Simulation summary

methylated a-SiO₂ (SiOCH model) with 2.8 Si-CH₃ and 1.4 OH per nm², (1,3-cyclohexadiene)(p-cymene)ruthenium adsorbed, A = 1.45 nm² per cell by HSE06-D3(BJ)//r2SCAN+rVV10 (remark: not checked against measurements; one patch of a glass that a learned potential made; the slab may have a lower form) -> molecular ΔE_ads (negative for binding) -1.02 eV
pristine Pt(111), MoCl5 adsorbed, A = 1.07 nm² per cell by rev-vdW-DF2//r2SCAN+rVV10 (remark: this method missed its lab check on desorption; includes a change of the surface's moments; its electronic state is in doubt) -> molecular ΔE_ads (negative for binding) -2.52 eV
unpassivated (010)-oriented NiSi (Pnma axes, with b the smallest lattice constant), MoOCl4 adsorbed, A = 1.13 nm² per cell by rev-vdW-DF2//r2SCAN+rVV10 (remark: not checked against measurements; the slab has a lower form) -> molecular ΔE_ads (negative for binding) -3.64 eV
pristine Mo(110), bis(acetylacetonato)dioxomolybdenum adsorbed on a full inhibitor layer of aniline (bound by aniline → C6H6N* + ½ H2; 2.6 per nm²), less one molecule per cell,, A = 1.54 nm² per cell by r2SCAN+rVV10 (remark: not checked against measurements) -> molecular ΔE_ads (negative for binding) -5.44 eV
a-Al₂O₃ with a surface OH coverage of 7.2 per nm², Mo(CO)6 adsorbed on a full inhibitor layer of butyltrihydroxysilane (bound by Si(nBu)(OH)3 + OH* → SiC4H11O3* + H2O; 3.6 per nm²), less one molecule per cell,, A = 1.11 nm² per cell by optB88-vdW//r2SCAN+rVV10 (remark: not checked against measurements; one patch of a glass that a learned potential made; the reference layer relaxed to a lower form; the slab has a lower form) -> molecular ΔE_ads (negative for binding) -0.93 eV
pristine W(110), methoxo(methyl)bis(methylcyclopentadienyl)hafnium adsorbed on a full inhibitor layer of butanal (bound by butanal → C4H7O* + ½ H2; 4.0 per nm²), A = 1.48 nm² per cell by optB88-vdW//r2SCAN+rVV10 (remark: not checked against measurements) -> molecular ΔE_ads (negative for binding) -0.95 eV
a-Ta₂O₅ with a surface OH coverage of 4.7 per nm², (2,4-dimethylpentadienyl)(ethylcyclopentadienyl)ruthenium adsorbed, A = 1.27 nm² per cell by r2SCAN+rVV10 (remark: not checked against measurements; one patch of a glass that a learned potential made; the slab has a lower form) -> molecular ΔE_ads (negative for binding) -1.47 eV
a-Si₃N₄ with 4.3 NH₂/nm² and 4.3 NH/nm², tricarbonyl(trimethylenemethane)ruthenium adsorbed on a full inhibitor layer of methanesulfonic acid (bound by MeSO3H + NH2* → CH3SO3* + NH3; 3.4 per nm²), less one molecule per cell,, A = 1.16 nm² per cell by ωB97M-V//r2SCAN+rVV10 (remark: not checked against measurements; one patch of a glass that a learned potential made; the slab has a lower form) -> molecular ΔE_ads (negative for binding) -0.71 eV
pristine Ru(0001), bis(ethylcyclopentadienyl)ruthenium adsorbed on a full inhibitor layer of 1,2,4-triazole (bound by triazole → C2H3N3*; 3.8 per nm²), less one molecule per cell,, A = 1.57 nm² per cell by optB88-vdW//r2SCAN+rVV10 (remark: not checked against measurements) -> molecular ΔE_ads (negative for binding) -1.21 eV
AlN(0001) surface terminated by NH₂ on three quarters of the top Al and by NH₃ on the remaining quarter, bis(2,4-dimethylpentadienyl)ruthenium adsorbed, A = 1.00 nm² per cell by rev-vdW-DF2//r2SCAN+rVV10 (remark: not checked against measurements; the polar slab has an unscreened field) -> molecular ΔE_ads (negative for binding) -0.61 eV
bare TiN(100), MoCl5 adsorbed on a full inhibitor layer of acetylacetone (enol) (bound by Hacac → C5H7O2* + ½ H2; 3.4 per nm²), less one molecule per cell,, 1.78 nm² cell by r2SCAN+rVV10 (remark: not checked against measurements) -> molecular ΔE_ads (negative for binding) -3.80 eV
a-TiO₂ with a surface OH coverage of 4.1 per nm², (cyclopentadienyl)trimethoxohafnium adsorbed, A = 1.46 nm² per cell by rev-vdW-DF2//r2SCAN+rVV10 (remark: not checked against measurements; one patch of a glass that a learned potential made) -> molecular ΔE_ads (negative for binding) -1.87 eV
hydroxylated monoclinic ZrO₂ (1̄11) surface with a bridging OH density of 4.5 nm⁻², MoO2Cl2 adsorbed on a full inhibitor layer of acetic acid (bound by AcOH + OH* → C2H3O2* + H2O; 4.5 per nm²), A = 1.33 nm² per cell by r2SCAN+rVV10 (remark: not checked against measurements; includes a rearrangement of the surface) -> molecular ΔE_ads (negative for binding) -1.90 eV
pristine Cu(111), (cyclopentadienyl)tris(dimethylamido)hafnium adsorbed on a full inhibitor layer of pyridine (bound by pyridine → C5H4N* + ½ H2; 4.7 per nm²), A = 1.48 nm² per cell by optB88-vdW//r2SCAN+rVV10 (remark: not checked against measurements) -> molecular ΔE_ads (negative for binding) -0.82 eV
a-WO₃ with 4.1 OH/nm² (W native oxide model), tricarbonyl(trimethylenemethane)ruthenium adsorbed on a full inhibitor layer of trimethoxy(propyl)silane (bound by Si(nPr)(OMe)3 + H* → SiC5H13O2* + CH4O; 2.0 per nm²), A = 1.46 nm² per cell by r2SCAN+rVV10 (remark: not checked against measurements; one patch of a glass that a learned potential made) -> molecular ΔE_ads (negative for binding) -0.55 eV
Si0.5Ge0.5(100), with OH on each dimer's Si and H on its Ge, on alternate sides of the row, (dimethylamino)trimethylsilane adsorbed, A = 1.22 nm² per cell by optB88-vdW//r2SCAN+rVV10 (remark: not checked against measurements; one random arrangement of the alloy) -> molecular ΔE_ads (negative for binding) -0.99 eV
bare Co(0001), MoO2Cl2 adsorbed on a full inhibitor layer of acetic acid (bound by AcOH → C2H3O2* + ½ H2; 6.8 per nm²), 1.47 nm² cell by r2SCAN+rVV10 (remark: not checked against measurements; the adsorbed precursor is ionized, so this holds only at about one per cell) -> molecular ΔE_ads (negative for binding) -0.78 eV
Cu₂O(100) model of the Cu native oxide, with 5.6 bridging OH sites per nm², tricarbonyl(trimethylenemethane)ruthenium adsorbed on a full inhibitor layer of aniline (bound by aniline + OH* → C6H6N* + H2O; 4.2 per nm²), A = 1.43 nm² per cell by HSE06-D3(BJ)//r2SCAN+rVV10 (remark: not checked against measurements) -> molecular ΔE_ads (negative for binding) -0.54 eV
a-HfO₂ with a surface OH coverage of 6.7 per nm², bis(cyclopentadienyl)dimethylhafnium adsorbed on a full inhibitor layer of (dimethylamino)trimethylsilane (bound by SiMe3(NMe2) + H* → SiC3H9* + C2H7N; 2.5 per nm²), less one molecule per cell,, A = 1.19 nm² per cell by rev-vdW-DF2//r2SCAN+rVV10 (remark: not checked against measurements; one patch of a glass that a learned potential made) -> molecular ΔE_ads (negative for binding) -0.87 eV